compound	space group	system	functional	electron affinity [eV]	measured
(010)-oriented alpha-HGaO₂ surface	-	4.5 Å film	DFT-PBEsol	5.68	-
(10-10)-oriented wurtzite InAs surface	P6₃mc	11.2 Å film	PBE+D3(BJ)	4.23	InAs (F-43m): electron affinity = 4.9 eV (300 K)
(010)-oriented ordered Sn₀.₅Si₀.₅O₂ surface	Cmmm	13.0 Å film	HSE06@PBE	5.57	-
4H-SnS₂	-	freestanding sheet, 2 layers	HSE06+D3(BJ)	5.04	SnS2 (P-3m1): electron affinity = 4.2 eV